Computed values

bare (0001)-oriented β-Si$_3$N$_4$ surface, surface Si atom (bonded to 3 N, and to N of the adsorbate; 0.2 Å below the adsorbate-free surface's top heavy atom; one of 2 alike) beside reacted SiH2(NHtBu)2 (split into C8H19N2Si (on N and Si), H (on Si) and 2 × H (on N)), adsorption density 0.67 nm⁻²
functional: r2SCAN+rVV10
remark: the surface is metastable, as it has a lower form; other products may be lower
smallest bonded Si–N distance: 1.74 Å
length of the longest silicon–nitrogen bond: 1.78 Å
substrate–adsorbate bond distance d(Si–N): 1.71 Å